Calculated properties

a-Si3N4 with an areal density of 4.3 per nm² for NH2 and 4.3 per nm² for NH, reaction Mo(PhEt)2 → Mo(PhEt)* + PhEt (Mo(PhEt)2 = bis(ethylbenzene)molybdenum), supercell area of 1.16 nm² / r2SCAN+rVV10 (remark: this method missed its lab check on barriers; a lower path may exist; crowded by its periodic images; from a constrained structure, not a true saddle; its edge-sharing tetrahedra may be unusually reactive; one patch of a glass that a learned potential made; the slab has a lower form) / surface reaction barrier starting from the adsorbed state 1.82 eV
Cl-covered Si0.5Ge0.5(100) surface (2×1, 1 Cl on each dimer atom), etch step (*Ge)2SiCl2 + HCl(g) → (*Ge)SiCl3 + *GeH (HCl breaking the Si-Ge back bond; once the site has reacted with 1 Cl2), attack on the 2.37 Å bond of the Si with pre-reaction bonds to Cl (2.03, 2.09 Å) and Ge (2.37, 2.43 Å), in a cell of 1.22 nm² / RPBE//r2SCAN+rVV10 (remark: r2SCAN+rVV10 missed its lab check on barriers; a lower path may exist; includes the strain of a crowded layer; one random arrangement of the alloy; other bonds change too) / E_act (adsorbed reactants → TS) 2.06 eV / E_TS (relative to separated reactants) 2.15 eV / energy barrier for the reverse reaction 1.61 eV / overall activation barrier ΔE‡ (largest uphill difference between any state and a subsequent one) 2.15 eV
amorphous SiO2 with a methylated surface, used as a model of SiOCH, having 2.8 Si-CH3 and 1.4 OH per square nanometer, reaction O-H* + AlCl3 → O-AlCl2* + HCl, supercell area of 1.45 nm² / HSE06-D3(BJ)//r2SCAN+rVV10 (remark: r2SCAN+rVV10 missed its lab check on barriers; a lower path may exist; one patch of a glass that a learned potential made; the slab may have a lower form) / surface reaction barrier starting from the adsorbed state 0.81 eV / apparent activation energy relative to the separated reactants -0.71 eV
clean TiN(100) surface, reaction [C4H9S]* + Mo(NtBu)2(NMe2)2 → NMe2* + [C4H9S]Mo(NtBu)2(NMe2) (Mo(NtBu)2(NMe2)2 = bis(tert-butylimido)bis(dimethylamido)molybdenum) at a full inhibitor layer of butanethiol (bound by BuSH → C4H9S* + ½ H2; 5.6 per nm²), less one molecule per cell,, supercell area of 1.78 nm² / r2SCAN+rVV10 (remark: not checked against measurements; from a constrained structure, not a true saddle; its electronic state is in doubt; the reference layer relaxed to a lower form) / surface reaction barrier starting from the adsorbed state 5.74 eV
Si(100)-(2×1), with one F on each dimer atom, etch step (*Ge)2SiF2 + HF(g) → (*Ge)SiF3 + *GeH (HF breaking the Si-Ge back bond; once the site has reacted with 1 F2; Ge in place of three of the site's Si neighbours), 1.18 nm² cell / RPBE//r2SCAN+rVV10 (remark: r2SCAN+rVV10 missed its lab check on barriers) / E(TS) − E(adsorbed state) 1.22 eV / E_TS relative to the separated reactants 1.30 eV / energy barrier for the back reaction 1.87 eV / E_a,overall (largest rise from any state to a later one) 1.30 eV
amorphous Al2O3 with 7.2×10¹⁴ OH/cm², reaction O-H* + PH2(tBu) → O-PH2* + isobutane (PH2(tBu) = (tert-butyl)phosphine), supercell area of 1.11 nm² / ωB97M-V//r2SCAN+rVV10 (remark: r2SCAN+rVV10 missed its lab check on barriers; one patch of a glass that a learned potential made; other bonds change too; the slab has a lower form) / surface reaction barrier starting from the adsorbed state 3.04 eV / apparent activation energy relative to the separated reactants 2.09 eV
H-passivated 4H-SiC(000-1), reaction AlCH3(g) + H* → AlH(CH3)* (insertion in a surface bond) at a surface C atom, surface supercell of 0.98 nm² / rev-vdW-DF2//r2SCAN+rVV10 (remark: not checked against measurements) / barrier height referenced to the adsorbed state 1.68 eV / TS energy vs. separated reactants 1.43 eV / activation energy for the back reaction 3.00 eV / E_a,overall (largest energy increase from any state to a later one) 1.68 eV
OH-covered wurtzite ZnO(0001) with 5.6 bridging OH groups per nm², reaction O-ZnEt* + N2O → O-Zn(OEt)* + N2 (oxidant's insertion; following O-H* + ZnEt2 → O-ZnEt* + C2H6; the grafted Zn is bonded to one O and one OH of the surface), surface supercell of 1.08 nm² / RPBE//r2SCAN+rVV10 (remark: not checked against measurements; a structure isn't fully relaxed; the polar slab has an unscreened field) / barrier height referenced to the adsorbed state 1.43 eV / TS energy vs. separated reactants 1.72 eV / reverse activation barrier measured from the adsorbed final state 3.85 eV / overall activation energy, largest rise from any state to a later one, with desorption included 1.72 eV
H-covered silicon (001) surface with 2×1 periodicity, apart from the reaction site, containing one subsurface Ga atom just under the reaction site, reaction SiH2Cl2(g) → SiH2Cl* + Cl* (dissociative adsorption) at the two atoms of one dimer (bare Si and bare Si), surface supercell of 2.36 nm² / RPBE//r2SCAN+rVV10 (remark: r2SCAN+rVV10 missed its lab check on barriers) / barrier height referenced to the adsorbed state 0.31 eV / TS energy vs. separated reactants 0.55 eV / activation energy for the back reaction 1.64 eV / E_a,overall (largest energy increase from any state to a later one) 0.55 eV
adsorbate-free amorphous HfO2, ligand transfer O* + SOCl2 → O-SOCl* + Cl*, which hands Cl to a top Hf atom (originally bonded to 5 O), cell area 1.19 nm² / r2SCAN+rVV10 (remark: not checked against measurements; no saddle was found; one patch of a glass that a learned potential made; the barrier from the intact adsorbed state is unknown) / activation energy referenced to the starting configuration of the path 0.00 eV
clean C54-TiSi2(001) surface, reaction EtOH → C2H5O* + H* (by C-H scission, with further changes of bonds; EtOH = ethanol), supercell area of 1.57 nm² / optB88-vdW//r2SCAN+rVV10 (remark: r2SCAN+rVV10 missed its lab check on barriers; the slab has a lower form) / surface reaction barrier starting from the adsorbed state 1.35 eV / apparent activation energy relative to the separated reactants 0.15 eV
otherwise H-covered diamond(001)-2×1, reaction Cl* + H* → HCl(g) (recombinative desorption) at the two atoms of one dimer (C-Cl and C-H), 1.01 nm² cell / HSE06-D3(BJ)//r2SCAN+rVV10 with a ωB97M-V cluster correction (remark: r2SCAN+rVV10 missed its lab check on barriers; the products lie above the transition state; the saddle covers only part of the step) / forward reaction barrier, E_a,fwd 3.00 eV / overall activation energy, largest rise from any state to a later one, with desorption included 3.27 eV
otherwise hydrogen-covered germanium (110) surface, reaction GeH3C4H9(g) → GeH2C4H9* + H* (dissociative adsorption) at two bonded surface atoms (bare Ge and bare Ge), surface supercell of 1.36 nm² / HSE06-D3(BJ)//r2SCAN+rVV10 with a ωB97M-V cluster correction (remark: r2SCAN+rVV10 missed its lab check on barriers) / barrier height referenced to the adsorbed state 0.83 eV / TS energy vs. separated reactants 0.14 eV / activation energy for the back reaction 2.19 eV / E_a,overall (largest energy increase from any state to a later one) 0.83 eV
bare Mo(110), reaction Al(iBu)3 → Al(iBu)2* + iBu* (Al(iBu)3 = triisobutylaluminium), 1.54 nm² cell / r2SCAN+rVV10 (remark: this method missed its lab check on barriers) / surface reaction barrier starting from the adsorbed state 0.12 eV / apparent activation energy relative to the separated reactants -2.92 eV
H-covered 2×2 In0.25Ga0.75N(0001) with adsorbed N adatoms, reaction Mg(C5H5)2(g) + H* → MgC5H5* + C5H6(g) (exchange with a surface group; the molecule's C atom bonds to the surface group's H atom, and the rest of the molecule stays on the surface) at a surface N adatom, surface supercell of 1.11 nm² / rev-vdW-DF2//r2SCAN+rVV10 (remark: not checked against measurements; one random arrangement of the alloy) / barrier height referenced to the adsorbed state 1.71 eV / TS energy vs. separated reactants 0.37 eV / reverse barrier (from the adsorbed state) 1.07 eV / overall activation energy, largest rise from any state to a later one, with desorption included 1.94 eV
bare c(4×4)β-reconstructed GaAs(001) surface, reaction PH3(g) → PH2* + H* (dissociative adsorption) at the two atoms of one dimer (bare As and bare As), dimer in the middle position of its block, in-plane cell area 1.28 nm² / RPBE//r2SCAN+rVV10 (remark: r2SCAN+rVV10 missed its lab check on barriers) / barrier height referenced to the adsorbed state 1.93 eV / TS energy vs. separated reactants 2.06 eV / E_a,overall (largest energy increase from any state to a later one) 2.06 eV
H-covered Ru(0001) (1 ML, fcc sites), reaction SiMe3(NMe2) → C5H14NSi* + H* (by C-H scission; SiMe3(NMe2) = (dimethylamino)trimethylsilane), supercell area of 1.01 nm² / optB88-vdW//r2SCAN+rVV10 (remark: r2SCAN+rVV10 missed its lab check on barriers; a structure isn't fully relaxed; the saddle may be that of another motion) / surface reaction barrier starting from the adsorbed state 1.41 eV / apparent activation energy relative to the separated reactants 0.64 eV
pristine MgO(100), etch step HF(g) → F (on 1 Mg) + H (on 1 O) (HF splitting its H-F bond, starting over Mg and O), in-plane cell area of 1.41 nm² / r2SCAN+rVV10 (remark: not checked against measurements; no saddle was found) / kinetic barrier from the starting point of the reaction pathway 0.00 eV
bare monoclinic ZrO2(-111), ligand transfer O* + SOCl2 → O-SOCl* + Cl*, which hands Cl to a top Zr atom (originally bonded to 6 O), 1.33 nm² cell / RPBE//r2SCAN+rVV10 (remark: not checked against measurements; the ligand ends on another atom) / E(TS) − E(adsorbed state) 0.10 eV / E_TS relative to the separated reactants 0.28 eV / energy barrier for the back reaction 1.50 eV / E_a,overall (largest rise from any state to a later one) 0.28 eV